Formula	Symmetry	System	Method	Remark	Result
4H-silicon carbide	-	C on the Si site, 4H polytype, charge 0, C3v symmetry, local vibrational mode: the highest of 3, mostly of atoms other than the defect's C, in a phonon gap	HSE06 at r²SCAN's lattice	its lab check passed, but had no case like this	harmonic wavenumber 734 cm-1
Ge(100)-(2×1) with 0.5 ML OH and 0.5 ML H (one of each on every dimer, OH all on one side of the row)	-	band of the Ge-O stretch of O bonded to Ge and Hf (mixed with the Hf-O stretch of O bonded to Ge and Hf; motion of the slab's own bonds; the lower in wavenumber of 2 such; one mode per cell) at the reacting site after the step O-H* + Hf(NMe2)4 → O-Hf(NMe2)3* + HNMe2, supercell cross-section 1.3 nm²	r²SCAN+rVV10	the product may have lower forms	harmonic wavenumber 335 cm-1; harmonic wavenumber with D in place of H 333 cm-1
silicon (001) (clean, 2x1 reconstruction)	-	band of the symmetric Si-Cl stretch of Cl bonded to Si (mixed with the Si-Si stretch of SiH bonded to two Cl and Si; one mode per cell) at the reacting site after the step SiH2Cl2(g) → SiHCl2* + H* (at the two atoms of one dimer (bare Si and bare Si)), supercell cross-section 2.4 nm²	r²SCAN+rVV10	the product may have lower forms	harmonic wavenumber 537 cm-1
wurtzite ZnO	P63mc	S on O's site next to interstitial H, charge +1, Cs symmetry, local vibrational mode: the 3rd highest of 4 found about its light atoms, a bend or wag of H across its bond to O	DFT-r2SCAN	further local modes may be missing	harmonic wavenumber 740 cm-1; harmonic wavenumber (¹⁸O in place of ¹⁶O at an O 0.98 Å from the defect's H) 736 cm-1
α-Al2O3	R-3c	C on O's site next to Zr on Al's site, charge -1, C1 symmetry, local vibrational mode: the highest of 2	DFT-r2SCAN	its lab check passed, but had no case like this	harmonic wavenumber 1046 cm-1; harmonic wavenumber (¹³C in place of ¹²C at the defect's C) 1012 cm-1
clean (0001) surface of ruthenium	-	band of the umbrella of CH3 bonded to C (one mode per cell) at the reacting site before the step Et* + H* → C2H6 (earlier: C2H6 dissociates at a bond to H), supercell cross-section 1.0 nm²	DFT-PBEsol	such values missed their lab check in r2SCAN+rVV10	harmonic wavenumber 1317 cm-1
β-Si3N4(0001) with 6.0 NH2 and 6.0 NH per nm²	-	loss peak (mostly the bend of NH bonded to two Si) in the infrared difference spectrum (after less before, reacting groups only, field normal to the surface, 20 cm-1 line width) of the step N-H* + Si(nPr)Cl3 → N-Si(nPr)Cl2* + HCl, 1.5 nm² cell	r²SCAN+rVV10	such values missed their lab check in r2SCAN+rVV10; the product may have lower forms	harmonic wavenumber 1220 cm-1
HfO2	Pca21	interstitial H, charge -1, C1 symmetry, local vibrational mode: the 2nd highest of 3	PBEsol at r²SCAN's lattice	-	harmonic wavenumber (96-site cell, one k-point) 1313 cm-1
alpha-quartz SiO2	P3221	P on Si's site next to interstitial O, charge +1, C1 symmetry, local vibrational mode: the highest of 2, shared by the defect's P and O, in a phonon gap	PBEsol at r²SCAN's lattice	its lab check passed, but had no case like this	harmonic wavenumber 988 cm-1
wurtzite gallium nitride	-	B–vacancy complex (B(Ga)–V(Ga)), charge -3, C1 symmetry, local vibrational mode: the highest of 6 found about its light atoms, mainly a stretch of N-B	HSE06 at r²SCAN's lattice	the defect has a further local mode, which wasn't calculated; further local modes may be missing	harmonic wavenumber 953 cm-1
2H-MoS2	P63/mmc	C on S's site next to interstitial H, 2H polytype, at the measured lattice, charge -1, C3v symmetry, local vibrational mode: the 3rd highest of 5	DFT-PBEsol	-	harmonic wavenumber 612 cm-1
gaseous CO2⁻	-	doublet, anion of: carbon dioxide	ωB97X-D3(BJ)	the ion is at best metastable	harmonic wavenumber (mode 1 of 3 in ascending order) 686 cm-1; harmonic wavenumber (mode 2 of 3 in ascending order) 1249 cm-1; harmonic wavenumber (mode 3 of 3 in ascending order) 1771 cm-1
monoclinic gallium oxide	-	Al–H complex (Al(Ga)–Hᵢ), charge +1, at a 6-fold site of Ga, Cs symmetry, local vibrational mode: the 2nd highest of 2, a bend or wag of H across its bond to O	HSE06 at r²SCAN's lattice	-	harmonic wavenumber 1030 cm-1
bixbyite indium oxide	Ia-3, no. 206	Al–C complex (Al(In)–C(O)), charge +2, C1 symmetry, local vibrational mode: the 2nd highest of 7, an asymmetric O-C-O stretch	PBEsol at r²SCAN's lattice	its lab check passed, but had no case like this; the structure may be metastable in r2SCAN	harmonic wavenumber 1385 cm-1
(10-10) face of AlN whose topmost Al atoms each carry one NH₂ and whose topmost N atoms each carry one H	-	band of the rock of NH2 bonded to Al (mixed with the Al-N stretch of NH2 bonded to Al; motion of the slab's own bonds; 7 modes per cell) at the reacting site before the step N-H* + HfCl4 → N-HfCl3* + HCl, supercell cross-section 0.9 nm²	rev-vdW-DF2	-	harmonic wavenumber (intensity-weighted mean) 730 cm-1
ZB gallium arsenide	-	H–H complex (Hᵢ–Hᵢ), charge 0, Cs but nearly D2d symmetry, local vibrational mode: the 3rd highest of 4, mainly a rattling of the whole H2 molecule	DFT-r2SCAN	-	harmonic wavenumber 710 cm-1; harmonic wavenumber (64-site cell, one k-point) 718 cm-1; harmonic wavenumber (D in place of H at both of the defect's H) 505 cm-1
gaseous GeCl(OH)	-	name: chloro(hydroxo)germanium	ωB97X-D3(BJ)	-	harmonic wavenumber (mode 1 of 6 in ascending order) 219 cm-1; harmonic wavenumber (mode 2 of 6 in ascending order) 387 cm-1; harmonic wavenumber (mode 3 of 6 in ascending order) 511 cm-1; harmonic wavenumber (mode 4 of 6 in ascending order) 720 cm-1; harmonic wavenumber (mode 5 of 6 in ascending order) 838 cm-1; harmonic wavenumber (mode 6 of 6 in ascending order) 3859 cm-1
gaseous CrCl2⁻	-	sextet, anion of: chromium dichloride	ωB97X-D3(BJ)	-	harmonic wavenumber (mode 1 of 4 in ascending order) 76 cm-1; harmonic wavenumber (mode 2 of 4 in ascending order) 80 cm-1; harmonic wavenumber (mode 3 of 4 in ascending order) 257 cm-1; harmonic wavenumber (mode 4 of 4 in ascending order) 367 cm-1
gaseous RhH3	-	name: rhodium trihydride	ωB97X-D3(BJ)	-	harmonic wavenumber (mode 1 of 6 in ascending order) 744 cm-1; harmonic wavenumber (mode 2 of 6 in ascending order) 744 cm-1; harmonic wavenumber (mode 3 of 6 in ascending order) 781 cm-1; harmonic wavenumber (mode 4 of 6 in ascending order) 2283 cm-1; harmonic wavenumber (mode 5 of 6 in ascending order) 2283 cm-1; harmonic wavenumber (mode 6 of 6 in ascending order) 2367 cm-1
zinc-blende SiGe	F-43m, no. 216	C interstitial, an ordered alloy, charge 0, C2v symmetry, local vibrational mode: the 2nd highest of 3, mainly a stretch of Ge-C	PBEsol at r²SCAN's lattice	-	harmonic wavenumber (64-site cell, one k-point) 735 cm-1
OH-covered monoclinic ZrO₂(-111) (2.3 terminal OH nm⁻², 2.3 bridging OH nm⁻², 2.3 H₂O nm⁻²)	-	band of the torsion of OH bonded to Zr (3 modes per cell), supercell cross-section 1.3 nm²	rev-vdW-DF2	such values missed their lab check in r2SCAN+rVV10	harmonic wavenumber (intensity-weighted mean) 572 cm-1
gaseous PtO3⁻	-	doublet, anion of: platinum trioxide	ωB97X-D3(BJ)	-	harmonic wavenumber (mode 1 of 6 in ascending order) 32 cm-1; harmonic wavenumber (mode 2 of 6 in ascending order) 240 cm-1; harmonic wavenumber (mode 3 of 6 in ascending order) 284 cm-1; harmonic wavenumber (mode 4 of 6 in ascending order) 761 cm-1; harmonic wavenumber (mode 5 of 6 in ascending order) 857 cm-1; harmonic wavenumber (mode 6 of 6 in ascending order) 899 cm-1
gaseous BCl(OH)	-	name: chloro(hydroxo)boron	ωB97X-D3(BJ)	-	harmonic wavenumber (mode 1 of 6 in ascending order) 378 cm-1; harmonic wavenumber (mode 2 of 6 in ascending order) 530 cm-1; harmonic wavenumber (mode 3 of 6 in ascending order) 745 cm-1; harmonic wavenumber (mode 4 of 6 in ascending order) 1045 cm-1; harmonic wavenumber (mode 5 of 6 in ascending order) 1365 cm-1; harmonic wavenumber (mode 6 of 6 in ascending order) 3884 cm-1
gaseous TaO2H⁺	-	doublet, rearranged, cation of: hydridodioxotantalum	ωB97X-D3(BJ)	-	harmonic wavenumber (mode 1 of 6 in ascending order) 269 cm-1; harmonic wavenumber (mode 2 of 6 in ascending order) 574 cm-1; harmonic wavenumber (mode 3 of 6 in ascending order) 588 cm-1; harmonic wavenumber (mode 4 of 6 in ascending order) 834 cm-1; harmonic wavenumber (mode 5 of 6 in ascending order) 1102 cm-1; harmonic wavenumber (mode 6 of 6 in ascending order) 3830 cm-1